First-principles data

ωB97M-V//ωB97X-D3(BJ) predicts that the gas-phase dissociation GeCl3(OEt)⁺ → GeCl2(OEt) + Cl⁺ (remark: not checked against measurements; the ion is at best metastable) has a reaction energy for dissociation at 0 K of 6.80 eV. ωB97M-V//ωB97X-D3(BJ) predicts that the gas-phase dissociation InEt2(hmds)⁻ → InEt(hmds) + C2H5⁻ (hmds: bis(trimethylsilyl)amido) (remark: not checked against measurements) has a reaction energy for dissociation at 0 K of 3.40 eV. ωB97M-V//ωB97X-D3(BJ) predicts that the gas-phase dissociation CF3CH2I⁻ → CH2ICF2 + F⁻ (parent molecule: 1,1,1-trifluoro-2-iodoethane) (remark: not checked against measurements) has a reaction energy for dissociation at 0 K of 2.98 eV. ωB97M-V//ωB97X-D3(BJ) gives CO elimination from gaseous Mo(CO)₄(PH₃)⁺ yielding Mo(CO)₃(PH₃)⁺ (remark: not checked against measurements; far from the other functionals) a reaction energy for dissociation at 0 K of 1.40 eV. ωB97M-V//ωB97X-D3(BJ) predicts that the gas-phase dissociation SiHMe2Cl⁻ → SiMe2Cl⁻ + H (remark: not checked against measurements; the ion is at best metastable) has a reaction energy for dissociation at 0 K of 1.62 eV. ωB97M-V//ωB97X-D3(BJ) predicts that the gas-phase dissociation MoO2Cl2(OMe2)⁺ (in loosely held pieces) → MoOCl2(OMe2)⁺ + O (remark: not checked against measurements) has a reaction energy for dissociation at 0 K of 3.11 eV. ωB97M-V//ωB97X-D3(BJ) predicts that the gas-phase dissociation SiMe3(NEtMe)⁺ → SiMe3⁺ + NEtMe (remark: not checked against measurements) has a reaction energy for dissociation at 0 K of 2.71 eV. ωB97M-V//ωB97X-D3(BJ) gives the gas-phase dissociation V(NMe2)3⁺ → V(NMe2)2 + NMe2⁺ (remark: not checked against measurements; a ground state's spin is unsure; the ion is taken intact, though it has a lower isomer) a reaction energy for dissociation at 0 K of 5.81 eV. ωB97M-V//ωB97X-D3(BJ) gives the dissociation of gaseous MnBr(CO)₅⁺ into Mn(CO)₅ and Br⁺ (remark: not checked against measurements; the double hybrid and the other functionals disagree; a ground state's spin is unsure) a reaction energy for dissociation at 0 K of 6.33 eV. ωB97M-V//ωB97X-D3(BJ) predicts that loss of Br⁻ from gaseous SnF₂Br₂⁻ to give SnF₂Br (remark: not checked against measurements) has a reaction energy for dissociation at 0 K of 2.35 eV. ωB97M-V//ωB97X-D3(BJ) gives CrF⁺ → F⁺ + Cr (gas phase) (remark: not checked against measurements) a reaction energy for dissociation at 0 K of 14.41 eV. ωB97M-V//ωB97X-D3(BJ) gives the gas-phase dissociation AlCl(NEt2)⁺ → Al(NEt2)⁺ + Cl (remark: not checked against measurements) a reaction energy for dissociation at 0 K of 4.58 eV. ωB97M-V//ωB97X-D3(BJ) predicts that the gas-phase dissociation Mg(NMe2)(OH)⁻ → Mg(NMe2)⁻ + OH (remark: not checked against measurements) has a reaction energy for dissociation at 0 K of 3.77 eV. ωB97M-V//ωB97X-D3(BJ) gives the gas-phase reaction MoOCl(OH)⁻ → MoO(OH)⁻ + Cl (remark: not checked against measurements) a reaction energy for dissociation at 0 K of 4.97 eV. ωB97M-V//ωB97X-D3(BJ) gives removal of one neutral chlorine atom from IrF₃Cl⁺ in vacuum to leave IrF₃⁺ (remark: not checked against measurements; includes a large, rough spin-orbit shift; a ground state's spin is unsure) a reaction energy for dissociation at 0 K of 2.17 eV. ωB97M-V//ωB97X-D3(BJ) predicts that the gas-phase dissociation GaHBr⁻ → GaH⁻ + Br (remark: not checked against measurements) has a reaction energy for dissociation at 0 K of 4.27 eV. ωB97M-V//ωB97X-D3(BJ) predicts that PF₃ elimination from gaseous Ru(PF₃)₃⁺ yielding Ru(PF₃)₂⁺ (remark: not checked against measurements) has a reaction energy for dissociation at 0 K of 1.43 eV. ωB97M-V//ωB97X-D3(BJ) gives the gas-phase dissociation CoCl2(PH3)⁻ → CoCl(PH3) + Cl⁻ (remark: not checked against measurements) a reaction energy for dissociation at 0 K of 1.96 eV. ωB97M-V//ωB97X-D3(BJ) predicts that the gas-phase reaction RuOF⁻ → RuO⁻ + F (remark: not checked against measurements; a ground state's spin is unsure) has a reaction energy for dissociation at 0 K of 5.42 eV. ωB97M-V//ωB97X-D3(BJ) gives the gas-phase dissociation ZnEtPh⁻ → ZnPh + C2H5⁻ (remark: not checked against measurements; the ion is at best metastable) a reaction energy for dissociation at 0 K of 2.86 eV. ωB97M-V//ωB97X-D3(BJ) gives the gas-phase dissociation GaMe2(NMe2)⁺ → GaMe(NMe2) + CH3⁺ (remark: not checked against measurements) a reaction energy for dissociation at 0 K of 5.62 eV. ωB97M-V//ωB97X-D3(BJ) gives the gas-phase dissociation Mn(allyl)2⁺ (rearranged) → Mn(allyl) + allyl⁺ (remark: not checked against measurements) a reaction energy for dissociation at 0 K of 4.28 eV. ωB97M-V//ωB97X-D3(BJ) predicts that the gas-phase dissociation InH3(AsH3)⁻ → InH2(AsH3) + H⁻ (remark: not checked against measurements) has a reaction energy for dissociation at 0 K of 2.63 eV. ωB97M-V//ωB97X-D3(BJ) gives the gas-phase reaction SiH₂Br⁻ → SiHBr⁻ + H (remark: not checked against measurements) a reaction energy for dissociation at 0 K of 3.25 eV.